{"compound": "trigonal Co5Rh3Ru4", "space_group": "P3m1", "method": "r²SCAN", "formation energy [eV per atom]": 0.11}
{"compound": "orthorhombic NbCaO3", "method": "BLYP", "remark": "doubtful: it includes the strain energy of another functional's geometry", "formation energy [eV per atom]": -3.01}
{"compound": "tetragonal AlZn2Cu5", "space_group": "I4/mmm", "method": "PBEsol", "formation energy [eV per atom]": -0.15}
{"compound": "orthorhombic LaSrSi3", "space_group": "Cmcm", "method": "r2SCAN+SOC", "remark": "doubtful: it includes the strain energy of another functional's geometry", "formation energy [eV per atom]": -0.62}
{"compound": "Zr4ZnGaC2", "space_group": "P-6m2", "method": "LDA", "remark": "doubtful: it includes the strain energy of another functional's geometry", "formation energy [eV per atom]": -0.66}
{"compound": "tetragonal AlGaSrSe4", "space_group": "P4/nbm", "method": "r²SCAN", "formation energy [eV per atom]": -1.35}
{"compound": "orthorhombic RuWO4", "space_group": "Cmmm", "method": "PBEsol", "formation energy [eV per atom]": -1.59}
{"compound": "tetragonal Pt2LaMg2", "space_group": "I4/mmm", "method": "HSE06", "remark": "doubtful: it includes the strain energy of another functional's geometry", "formation energy [eV per atom]": -1.00}